Bi$_{2}$ScSe$_{3}$SCl [Cm] by rMS-RPBEl (remark: doubtful: it includes the strain energy of another functional's geometry) => alloy formation enthalpy from the C2/m parent compounds ScBi$_{2}$S$_{4}$Cl and ScBi$_{2}$Se$_{4}$Cl -2.743 meV atom⁻¹